## Ba$_2$BiTaO$_6$ (C2/m, monoclinic)
HLE16 results
remark: doubtful
hole mass (harmonic mean over directions): 0.457 m_e

## Na$_2$CN$_2$ (C2/m, monoclinic), ε$_{biax}$ = -1% in the (001) plane
HSE results
remark: doubtful
hole mass (harmonic mean over directions): 1.956 m_e

## FeGa$_3$ (P4$_2$/mnm, tetragonal), +6.75% [100]/[001] shear strain
GLLB-SC results
hole mass (harmonic mean over directions): 0.645 m_e

## Ti$_2$RuNiBi$_2$ (I$\bar{4}$2d, tetragonal)
r2SCAN+SOC results
hole mass (harmonic mean over directions): 0.704 m_e

## C$_{14}$H$_9$I (Pnma, orthorhombic)
vdW-DF2 results
hole mass (harmonic mean over directions): 3.256 m_e

## C$_{10}$H$_{18}$ (P2$_1$/c, monoclinic), pressurized to 0.5 GPa
rVV10 results
hole mass (harmonic mean over directions): 2.184 m_e

## Cs$_6$BiSbSe$_6$ (R3m, rhombohedral)
LDA results
hole mass (harmonic mean over directions): 1.402 m_e

## C$_6$Br$_6$ (P2$_1$/c, monoclinic)
HSE06+D3(BJ) results
remark: doubtful
hole mass (harmonic mean over directions): 1.497 m_e

## double perovskite Sr2AlTaO6 (Fm-3m), +1% biaxial strain in the (110) plane
GGA-PBEsol results
remark: doubtful
hole mass (harmonic mean over directions): 1.122 m_e

## Cs$_2$SI$_2$Br$_4$ (I4/mmm, tetragonal)
SCAN results
remark: doubtful
hole mass (harmonic mean over directions): 0.909 m_e

## PbZrO3 (R-3c)
WC results
hole mass (harmonic mean over directions): 0.713 m_e

## LiCd2GaS4 (I-4), +4.5% biaxial strain in the (001) plane, other dimensions held
r²SCAN results
hole mass (harmonic mean over directions): 0.601 m_e
energy relative to the unstrained cell: 30.24 meV/atom
mean in-plane stress, positive in tension: 4.450 GPa

## C$_{12}$H$_{16}$NiO$_2$Se$_8$ (P$\bar{1}$, triclinic)
rVV10 results
remark: doubtful: the gap is so narrow that the bands may be inverted
hole mass (harmonic mean over directions): 2.030 m_e

## Na$_3$Mn$_2$AsO$_6$ (C2/m, monoclinic)
r²SCAN results
remark: doubtful
hole mass (harmonic mean over directions): 3.899 m_e

## FrRb$_2$VTe$_4$ (I$\bar{4}$2m, tetragonal)
GGA-PBEsol results
hole mass (harmonic mean over directions): 0.708 m_e

## CF$_4$ phase II
rVV10 results
remark: doubtful
hole mass (harmonic mean over directions): 8.092 m_e

## Li$_2$TaNbO$_6$ (Imm2, orthorhombic)
GGA-PBEsol results
hole mass (harmonic mean over directions): 1.646 m_e

## GeTiO$_3$ (I4/m, tetragonal)
GGA-PBEsol results
hole mass (harmonic mean over directions): 1.051 m_e

## Cu$_2$NbVO$_6$ (R3, rhombohedral), ε = -4.5% along [0001], all other strain components zero
r²SCAN results
remark: doubtful
hole mass (harmonic mean over directions): 2.903 m_e

## C18H10Cl2Sb2 (P21/c)
HSE06+D3 results
remark: doubtful
hole mass (harmonic mean over directions): 2.800 m_e

## Ca$_5$S$_4$Se (C2/m, monoclinic), +1.5% [001]/[010] shear strain
GGA-PBEsol results
hole mass (harmonic mean over directions): 0.491 m_e
energy relative to the unstrained cell: 0.776 meV/atom
shear stress: 0.721 GPa

## AgTaO$_3$ (C2/m, monoclinic), pressurized to 3 GPa
SCAN results
remark: doubtful
hole mass (harmonic mean over directions): 1.328 m_e

## C$_4$Cl$_3$CoO$_4$Pb (R3, rhombohedral)
rVV10 results
remark: doubtful
hole mass (harmonic mean over directions): 6.692 m_e

## LaSeCl (Pmmn, orthorhombic)
vdW-DF-C09 results
remark: doubtful
hole mass (harmonic mean over directions): 0.754 m_e